{"compound": "vacuum-separated HfO2 (101) slab containing 6 cation planes and constructed from the non-centrosymmetric orthorhombic structure (space group Pca2_1)", "system": "polarization along c, per 36 Å² cell: 3 H2O on each side, 1 H⁺ removed from the positive side and added to the negative side", "method": "r2SCAN+rVV10", "remark": "not checked against measurements", "interlayer separation Δz between cation planes 1 and 2 (plane 1 at the positive polar surface) [Å]": 1.635, "interlayer separation Δz between cation planes 2 and 3 (plane 1 at the positive polar surface) [Å]": 1.899, "interlayer separation Δz between cation planes 3 and 4 (plane 1 at the positive polar surface) [Å]": 1.771, "interlayer separation Δz between cation planes 4 and 5 (plane 1 at the positive polar surface) [Å]": 1.832, "interlayer separation Δz between cation planes 5 and 6 (plane 1 at the positive polar surface) [Å]": 1.778}
{"compound": "free-standing (-111) slab of monoclinic (P21/c) ZrO2 with 5 cation layers", "system": "surface loading of 3 HCl for every 44 Å² of each face", "method": "r2SCAN+rVV10", "remark": "not checked against measurements", "interlayer spacing between cation layers 1 and 2 (numbered from the surface, averaged over both faces) [Å]": 3.171, "interlayer spacing between cation layers 2 and 3 (numbered from the surface, averaged over both faces) [Å]": 3.177}
{"compound": "freestanding rutile-type TiO2 (P42/mnm) nanosheet with (001) faces and a thickness of 10 cation layers", "system": "2×2 supercell, 8 H2O adsorbed on each surface per 84 Å² cell", "method": "r2SCAN+rVV10", "remark": "not checked against measurements", "interlayer spacing between cation layers 1 and 2 (numbered from the surface, averaged over both faces) [Å]": 1.426, "interlayer spacing between cation layers 2 and 3 (numbered from the surface, averaged over both faces) [Å]": 1.525, "interlayer spacing between cation layers 3 and 4 (numbered from the surface, averaged over both faces) [Å]": 1.435, "interlayer spacing between cation layers 4 and 5 (numbered from the surface, averaged over both faces) [Å]": 1.514, "interlayer spacing between cation layers 5 and 6 (numbered from the surface, averaged over both faces) [Å]": 1.438}
{"compound": "vacuum-separated Hf0.5Zr0.5O2 (010) slab containing 6 cation planes and constructed from the non-centrosymmetric orthorhombic structure (space group Pca2_1)", "system": "polar axis: c, ordering: alternate Hf and Zr planes, adsorbate loading per face: 2 NH3 per 27 Å²", "method": "r2SCAN+rVV10", "remark": "not checked against measurements", "interlayer spacing between cation layers 1 and 2 (numbered from the surface, averaged over both faces) [Å]": 2.282, "interlayer spacing between cation layers 2 and 3 (numbered from the surface, averaged over both faces) [Å]": 2.700, "interlayer spacing between cation layers 3 and 4 (numbered from the surface, averaged over both faces) [Å]": 2.329}
{"compound": "a free-standing (100) film of 6 cation layers cut from θ (C2/m) Al2O3", "system": "indexed on a 11.8 × 2.9 × 5.6 Å cell, in-plane lattice relaxed, with areas as cut, bare", "method": "r2SCAN+rVV10", "remark": "not checked against measurements", "interlayer spacing between cation layers 1 and 2 (numbered from the surface, averaged over both faces) [Å]": 2.858, "interlayer spacing between cation layers 2 and 3 (numbered from the surface, averaged over both faces) [Å]": 2.879, "interlayer spacing between cation layers 3 and 4 (numbered from the surface, averaged over both faces) [Å]": 2.862}
{"compound": "unsupported w-ZnO(11-20) film (P6_3mc, 11 cation layers)", "system": "uncovered surfaces", "method": "r2SCAN+rVV10", "remark": "not checked against measurements", "interlayer spacing between cation layers 1 and 2 (numbered from the surface, averaged over both faces) [Å]": 1.340, "interlayer spacing between cation layers 2 and 3 (numbered from the surface, averaged over both faces) [Å]": 1.687, "interlayer spacing between cation layers 3 and 4 (numbered from the surface, averaged over both faces) [Å]": 1.588, "interlayer spacing between cation layers 4 and 5 (numbered from the surface, averaged over both faces) [Å]": 1.627, "interlayer spacing between cation layers 5 and 6 (numbered from the surface, averaged over both faces) [Å]": 1.613}
{"compound": "unsupported w-AlN(11-20) film (P6_3mc, 10 cation layers)", "system": "surface loading of 1 H2O for every 27 Å² of each face", "method": "r2SCAN+rVV10", "remark": "not checked against measurements", "interlayer spacing between cation layers 1 and 2 (numbered from the surface, averaged over both faces) [Å]": 1.457, "interlayer spacing between cation layers 2 and 3 (numbered from the surface, averaged over both faces) [Å]": 1.569, "interlayer spacing between cation layers 3 and 4 (numbered from the surface, averaged over both faces) [Å]": 1.552, "interlayer spacing between cation layers 4 and 5 (numbered from the surface, averaged over both faces) [Å]": 1.550, "interlayer spacing between cation layers 5 and 6 (numbered from the surface, averaged over both faces) [Å]": 1.553}